1. amorphous SiO2 with 4.1 OH per nm², etch step (*O)2SiF2 + CH2F2(g) → (*O)SiF3 + *OCH2F (CH2F2 breaking the Si-O back bond; once the site has reacted with 1 HF), at the Si that starts bonded to F at 1.57, F at 1.58, O at 1.60 and O at 1.61 Å, whose 1.61 Å bond breaks, 1.45 nm² cell: HSE06-D3(BJ)//r2SCAN+rVV10 (remark: r2SCAN+rVV10 missed its lab check on barriers; one patch of a glass that a learned potential made; one site of one small amorphous model; the surface is metastable, as it has a lower form) activation barrier relative to the adsorbed reactants 2.58 eV, ΔE‡ measured from the separated reactants 2.13 eV, reverse barrier 2.48 eV
2. Si(111) surface with each topmost Si atom capped by a single OH, etch step (*Si)3Si(OH) + HCl(g) → (*Si)3SiCl + H2O(g) (HCl replacing OH), lateral cell size: 1.15 nm²: rev-vdW-DF2//r2SCAN+rVV10 (remark: r2SCAN+rVV10 missed its lab check on barriers; a higher saddle may lie on the way; a lower path may exist; the saddle covers only a later part of the step) activation energy barrier with the start of the path taken as zero 0.54 eV, ΔE‡ measured from the separated reactants -0.03 eV